Si, germanium–hydrogen complex (Ge(Si)–H(i)), charge 0, spin 1/2, about C3v symmetry, nucleus: Si with 4 Si at 2.35 to 2.36 Å, 5.75 Å from the atom with the most spin, mean of 3 alike / PBEsol on HSE06 geometries (remark: this charge is never the stable one; probably depends on the cell's size; the isotropic part lacks core polarization) / Fermi-contact hyperfine coupling a for silicon-29: -12.1 MHz / b(²⁹Si) (A∥ = a + 2b): -0.22 MHz
beta-Si3N4, phosphorus–vacancy complex (PSi–VN), charge -3, spin 1/2, on the N site with 3 Si at a mean 1.74 Å, about Cs symmetry, nucleus: Si with 3 N at 1.75 to 1.77 Å and 1 P at 2.16 Å, 2.16 Å from the atom with the most spin, mean of 2 alike / DD-PBE0 on HSE06 geometries (remark: its atoms moved far from the named sites; the isotropic part lacks core polarization) / Fermi-contact hyperfine coupling a for silicon-29: 5.08 MHz / b(²⁹Si) (A∥ = a + 2b): -3.92 MHz
4H-SiC, native silicon interstitial (Si(i)), 4H polytype, charge +3, spin 1/2, about C3v symmetry, nucleus: Si with 3 C at 1.83 Å and 6 Si at 2.36 to 2.37 Å, part of the defect and with the most spin / PBEsol on HSE06 geometries (remark: this charge is never the stable one; the isotropic part lacks core polarization) / Fermi-contact hyperfine coupling a for silicon-29: -965 MHz / b(²⁹Si) (A∥ = a + 2b): -33.6 MHz
alpha-quartz SiO2 (P3221), C on O's site, charge 0, spin 1, about C1 symmetry, nucleus: Si with 3 O at 1.61 to 1.62 Å and 1 C at 1.79 Å, 1.79 Å from the atom with the most spin, the higher in isotropic coupling's size of 2 such / DD-PBE0 on HSE06 geometries (remark: the isotropic part lacks core polarization) / Fermi-contact hyperfine coupling a for silicon-29: 34.8 MHz / b(²⁹Si) (A∥ = a + 2b): 1.92 MHz